DFT results

Calculations on monoclinic Sr2YHfAs4 (P2/m, monoclinic) with r²SCAN+rVV10 yield a L* value of 65, an a* value of -3, a CIE b* of 5 and a metric chroma C*_ab of 6.

Calculations on tetragonal Ta2Ru5B2As (P4/mbm, tetragonal) with r²SCAN yield a L* value of 78, an a* value of 0.00, a CIE b* of 0.00 and a metric chroma C*_ab of 0.00.

Calculations on tetragonal Sc4HfZn5 (P4/mmm, tetragonal) with r²SCAN yield a L* value of 77, an a* value of -1, a CIE b* of 4 and a metric chroma C*_ab of 4.

With r²SCAN, we obtain for orthorhombic SrCaPdGa (Amm2, orthorhombic) a L* value of 81, an a* value of -6, a CIE b* of 2 and a metric chroma C*_ab of 7.